DFT results

## zinc-blende ZnS in F-43m
DFT-HSE06 results
theoretical band gap: 3.17 eV
measured: band gap = 3.54 eV (β, 300 K)

## α-germanium(II) telluride, under biaxial strain of +0.8% in the (11$\bar{2}$0) plane
PBE+SOC results
theoretical smallest direct gap: 0.525 eV

## In3GaP4 in R3m, -2.4% biaxial strain in the (0001) plane
DFT-PBEsol results
electron effective mass: 0.07 electron masses

## BiPb$_{11}$ in Pmm2, under uniaxial strain of +1.6% in the [001] direction
optB88-vdW results
remark: doubtful
density of states within about 0.4 eV of the Fermi level: 0.526 states/eV per atom